Simulation summary

We ran CCSD(T) with measured sublimation enthalpies and rev-vdW-DF2's formation energy of the solid on the reaction 3 [AlCl3]2(g) + 1/2 [ScBr3]2(g) + 6 H2(g) → Al3Sc(s) + 3 AlBrCl2(g) + 12 HCl(g) and found that its 298 K reaction enthalpy is 16.89 eV.
We ran LAK on r2SCAN geometries on an O atom (bonded to 3 In and 1 Zn; 3.06 Å from the defect) at an O vacancy (charge 0; the missing O was bonded to 2 In and 1 Zn; nearest metals In at 1.2 Å, In at 2.1 Å, Zn at 2.2 Å, Zn at 3.1 Å and In at 3.4 Å) in amorphous In-Zn-O with In:Zn = 5:1 (remark: such values missed their lab check; a learned potential made the glass) and found that its NQCC C_Q for ¹⁷O is -1.48 MHz.
We ran PBE0-D3(BJ) on r2SCAN+rVV10 geometries on one N2 molecule in amorphous phase of LaAlO₃ (remark: not checked against measurements; a learned potential made the glass; in some cells counted from a lower form of the glass) and found that its insertion energy at the most favorable site (from the gas phase, negative when bound, median across 5 cells) is 0.63 eV.
When one H dopant at a first-layer Mo lattice site of the Mo(100) slab (H sits at the side of the vacancy, whose formation is included) is calculated with RPBE on rescaled rev-vdW-DF2 geometries (remark: the same calculation in rev-vdW-DF2 missed its lab check on pure metals; metastable, as the impurity lies lower away from the site), the ΔE_sub for H replacing Mo, gas-phase ½ H₂ and solid Mo references is 0.01 eV and the segregation energy relative to the equivalent site 4.6 Å below the surface (negative if this site is favored) is -2.91 eV.